Simulation summary

PBEsol predicts that the (010) facet of TiIrO$_{4}$ in Cmmm (9.7 Å thick film) has a density of states within about 0.2 eV of the Fermi energy of 0.520 states/eV per atom.